Computed values

[r2SCAN+rVV10] Sc2Zr3S9 (space group R-3m), point defect Va_S^0: change in total supercell magnetisation on introducing a vacancy = 0.00 μB
[HSE06 hybrid DFT] Ag7CdMnIn7Te12Se4 (space group P1): calculated band gap = 0.96 eV